First-principles data

Within r2SCAN+rVV10, a surface Al atom (bonded to 6 Ni and 4 Al, and to S of the adsorbate; level with the adsorbate-free surface's top heavy atom; one of 2 alike) beside adsorbed atomic S on bare NiAl(110) (coverage 1.08 per nm²) is found to have a smallest bonded Al–Ni distance of 2.46 angstrom, a longest Al–Ni bond length of 2.59 angstrom, an Al-Al bond length (min) of 2.89 angstrom, an Al-Al bond length (max) of 2.95 angstrom and an interatomic distance of the Al-S bond (substrate to adsorbate) of 2.43 angstrom.